Simulation summary

r2SCAN + SOC run on Sr₃P₄ (Fdd2) (remark: The undoped crystal's own electrons and holes change the coefficient by 10 μV/K or more up to 10¹⁸ per cm³ at 900 K, and the second set's often at heavier doping and lower temperature too. Those values hang on the gap, and on giving electrons and holes the same relaxation time. r2SCAN usually makes a gap too narrow. HSE06 gives these bands a gap of 1.49 eV) finished: intrinsic Seebeck coefficient at 600 K = -450 uV/K, intrinsic Seebeck coefficient at 900 K = -349 uV/K
r²SCAN run on thiospinel CuRh₂S₄ finished: Cu–S nearest-neighbor distance = 2.27 Å, Rh–S nearest-neighbor distance = 2.37 Å
r²SCAN run on RbY₂CuS₄ (Cmcm), T = 600 K finished: frequency at which the normalised accumulated lattice thermal conductivity for 100 nm crystallites reaches 50% = 53 cm⁻¹, frequency at which the normalised accumulated lattice thermal conductivity for 100 nm crystallites reaches 90% = 125 cm⁻¹
r²SCAN run on Y₄GeO₈ (Pnma) finished: electronic contribution to the dielectric constant = 3.76, ε_ion = 9.59, refractive index = 1.94, Δn = 0.064, below-bandgap Fresnel reflectance = 0.102, electronic polarizability = 20.1 Å³ per formula unit; vs experiment: Y4GeO8 (phase not stated): refractive index = 1.887
r²SCAN run on MnPdTiSe₄ (Cm), T = 300 K (remark: metallic, and in good metals electrons carry most of the heat; the lattice part leaves out scattering by electrons, so may be too high) finished: intragrain lattice thermal conductivity along a for a grain size of 100 nm = 0.76 W/mK, κ_L along b in a single 100 nm grain = 1.3 W/mK, c-axis lattice thermal conductivity of a single 100 nm grain = 0.66 W/mK
r²SCAN run on BaAu5 (P6/mmm) finished: ħω_ph at 50% of cumulative ρ(77 K) = 5.7 meV
r2SCAN + SOC run on cubic cadmium peroxide, free holes finished: maximum power factor divided by relaxation time at 300 K = 18 ×10¹⁰ W/(m K² s), maximum power factor divided by relaxation time at 600 K = 60 ×10¹⁰ W/(m K² s), maximum power factor divided by relaxation time at 900 K = 99 ×10¹⁰ W/(m K² s)
r²SCAN run on La₂O(CN₂)₂ (C2/c) finished: root-mean-square displacement of La along one axis at 298 K = 0.078 Å, root-mean-square displacement of C along one axis at 298 K = 0.089 Å, root-mean-square displacement of O along one axis at 298 K = 0.089 Å, root-mean-square displacement of N along one axis at 298 K = 0.103 Å
r2SCAN + SOC run on Lu₂MoO₆ (C2/c), free carriers (electrons) (remark: The electrons are so heavy that they may hop rather than move in bands, which the calculation assumes) finished: maximum power factor divided by relaxation time at 300 K = 2.9 ×10¹⁰ W/(m K² s), maximum power factor divided by relaxation time at 600 K = 2.9 ×10¹⁰ W/(m K² s), maximum power factor divided by relaxation time at 900 K = 2.8 ×10¹⁰ W/(m K² s)
HSE06 + SOC run on wurtzite-derived Mg₂PN₃, free carriers (electrons) finished: Seebeck coefficient S at T = 900 K and doping concentration 1e+18 cm⁻³ = -588 uV/K, Seebeck coefficient S at T = 900 K and doping concentration 1e+19 cm⁻³ = -394 uV/K, Seebeck coefficient S at T = 900 K and doping concentration 1e+20 cm⁻³ = -231 uV/K, Seebeck coefficient S at T = 900 K and doping concentration 1e+21 cm⁻³ = -125 uV/K
r2SCAN and r2SCAN+rVV10 run on MgGa₂Se₄ (magnesium gallium selenide) (R3̄m) finished: ω_LO,max = 338 cm⁻¹
r2SCAN+rVV10 run on Bi₄In₂S₉ (P3̄c1), T = 300 K finished: median mean free path of heat-carrying phonons = 25 nm, median velocity of the phonons responsible for heat conduction = 1.6 km/s, thermal-conductivity-weighted median phonon lifetime = 12 ps